First-principles data

B3LYP-D4/C-PCM with no outer waters gives [PtCl(OH)(H2O)2] in water (square planar, singlet) a bond distance d(O–H) for the H with the most positive atomic charge of 0.974 Å, a zero-point vibrational energy (ZPVE) of 170.8 kJ mol⁻¹ and a number of atoms coordinated to Pt of 4.
B3LYP-D4/C-PCM with no outer waters gives the aqueous species Zn(C2H8N2)(H2O)4²⁺ (octahedral, singlet, ligand bound by 2 amine N; ligand, in any protonation state: ethylenediamine) a bond distance d(O–H) for the H with the most positive atomic charge of 0.971 Å, a zero-point vibrational energy (ZPVE) of 555.5 kJ mol⁻¹ and a number of atoms coordinated to Zn of 6.
B3LYP-D4/C-PCM with no outer waters gives the aqueous [Hf(H3SiO4)(OH)4(H2O)]⁻ ion (octahedral, singlet, ligand bound by 1 O, protonated at O ×3; ligand, in any protonation state: silicate) a bond distance d(O–H) for the H with the most positive atomic charge of 0.971 Å, a zero-point vibrational energy (ZPVE) of 314.9 kJ mol⁻¹ and a number of atoms coordinated to Hf of 6.
B3LYP-D4/C-PCM with no outer waters gives the aqueous [VO2(C2O4)(H2O)]⁻ ion (distorted trigonal bipyramidal, singlet, ligand bound by 2 carboxyl O; ligand, in any protonation state: oxalate) a bond distance d(O–H) for the H with the most positive atomic charge of 0.973 Å, a zero-point vibrational energy (ZPVE) of 153.6 kJ mol⁻¹ and a number of atoms coordinated to V of 5.
B3LYP-D4/C-PCM with no outer waters gives aqueous [Co(C2H8N2)(OH)(H2O)2]⁺ (trigonal bipyramidal, quartet, ligand bound by 2 amine N; ligand, in any protonation state: ethylenediamine) a bond distance d(O–H) for the H with the most positive atomic charge of 0.971 Å, a zero-point vibrational energy (ZPVE) of 459.8 kJ mol⁻¹ and a number of atoms coordinated to Co of 5.
B3LYP-D4/C-PCM with no outer waters predicts that [CrF2(H2O)3] in water (square pyramidal, quintet) has a bond distance d(O–H) for the H with the most positive atomic charge of 0.971 Å, a zero-point vibrational energy (ZPVE) of 197.3 kJ mol⁻¹ and a number of atoms coordinated to Cr of 5.
B3LYP-D4/C-PCM with no outer waters predicts that the aqueous species MnF(H2O)5²⁺ (octahedral, quintet) has a bond distance d(O–H) for the H with the most positive atomic charge of 0.975 Å, a zero-point vibrational energy (ZPVE) of 331.4 kJ mol⁻¹ and a number of atoms coordinated to Mn of 6.
B3LYP-D4/C-PCM with no outer waters predicts that aqueous [Ni(NH2OH)2(H2O)4]²⁺ (octahedral, triplet, ligand bound by 2 amine N, protonated at O on N ×2; ligand, in any protonation state: hydroxylamine) has a bond distance d(O–H) for the H with the most positive atomic charge of 0.971 Å, a zero-point vibrational energy (ZPVE) of 488.3 kJ mol⁻¹ and a number of atoms coordinated to Ni of 6.
B3LYP-D4/C-PCM with no outer waters predicts that the [Y(HO2)2(H2O)5]⁺ cation in water (distorted tricapped trigonal prismatic, singlet, ligand bound by 2 O and 2 OH, protonated at coordinated O ×2; ligand, in any protonation state: peroxide) has a bond distance d(O–H) for the H with the most positive atomic charge of 0.971 Å, a zero-point vibrational energy (ZPVE) of 400.4 kJ mol⁻¹ and a number of atoms coordinated to Y of 9.
B3LYP-D4/C-PCM with no outer waters gives [HfCl(OH)5]2- in aqueous media (octahedral, singlet) a bond distance d(O–H) for the H with the most positive atomic charge of 0.967 Å, a zero-point vibrational energy (ZPVE) of 159.4 kJ mol⁻¹ and a number of atoms coordinated to Hf of 6.
B3LYP-D4/C-PCM with no outer waters gives the [Cu(OH)(H2O)5]⁺ cation in water (octahedral, doublet) a bond distance d(O–H) for the H with the most positive atomic charge of 0.972 Å, a zero-point vibrational energy (ZPVE) of 347.7 kJ mol⁻¹ and a number of atoms coordinated to Cu of 6.
B3LYP-D4/C-PCM with no outer waters predicts that aqueous [Ru(C6H12NO4)(H2O)2]²⁺ (octahedral, doublet, ligand bound by 2 alcohol OH, 1 amine N and 1 carboxyl O, protonated at coordinated alcohol O ×2; ligand, in any protonation state: bicinate) has a bond distance d(O–H) for the H with the most positive atomic charge of 0.974 Å, a zero-point vibrational energy (ZPVE) of 653.1 kJ mol⁻¹ and a number of atoms coordinated to Ru of 6.
B3LYP-D4/C-PCM with no outer waters predicts that [TiF4(H2O)2] in water (octahedral, singlet) has a bond distance d(O–H) for the H with the most positive atomic charge of 0.972 Å, a zero-point vibrational energy (ZPVE) of 151.1 kJ mol⁻¹ and a number of atoms coordinated to Ti of 6.
B3LYP-D4/C-PCM with no outer waters predicts that aqueous [Ge(HO2)(OH)3(H2O)] (trigonal bipyramidal, singlet, ligand bound by 1 O, protonated at O; ligand, in any protonation state: peroxide) has a bond distance d(O–H) for the H with the most positive atomic charge of 0.972 Å, a zero-point vibrational energy (ZPVE) of 217.4 kJ mol⁻¹ and a number of atoms coordinated to Ge of 5.
B3LYP-D4/C-PCM with no outer waters gives the aqueous species V(OH)(H2O)5²⁺ (octahedral, triplet) a bond distance d(O–H) for the H with the most positive atomic charge of 0.972 Å, a zero-point vibrational energy (ZPVE) of 360.3 kJ mol⁻¹ and a number of atoms coordinated to V of 6.
B3LYP-D4/C-PCM with no outer waters gives the aqueous [ZrCl2(OH)3(H2O)]⁻ ion (octahedral, singlet) a bond distance d(O–H) for the H with the most positive atomic charge of 0.971 Å, a zero-point vibrational energy (ZPVE) of 162.9 kJ mol⁻¹ and a number of atoms coordinated to Zr of 6.